GeSb2Te4, sheet by r²SCAN (remark: doubtful) → electron affinity (EA) 4.15 eV
Fe$_{2}$CoNi (#51) by MACE-MPA-0 (machine-learned potential) → compression modulus 149 GPa